Task: estimate the PBEsol+DMFT result for lanthanum molybdenum oxide (LaMoO4) (I41/amd).
Answer: maximum dynamically screened moment of a d shell in the paramagnetic state 0.824 μ_B and maximum instantaneous local moment of a d shell 1.633 μ_B

Task: estimate the vdW-DF2 result for Ge2Si7C (Imm2) (remark: doubtful: it includes the strain energy of another functional's geometry).
Answer: E_f 0.2 eV per atom

Task: estimate the SevenNet-l3i5 (machine-learned potential) result for magnesium mercury oxide (MgHgO2) (Pmmn).
Answer: lowest ω_opt(Γ) (< 0 if imaginary) 43.81 cm-1

Q: What does HSE12 give for hafnium titanium sulfide (HfTi4S10) (P-3m1)?
A: The theoretical VBM–CBM gap is 1.1 eV.